DFT results

Within DFT (PBEsol), a 2D sheet of PdSSe3Ta2Te2 (remark: doubtful: it includes the strain energy of another functional's geometry) is found to have a mixing enthalpy ΔH_mix with respect to PdTa2S3Se3 and PdTa2Te3Se3 in the same 2D structure of -8.665 meV atom⁻¹.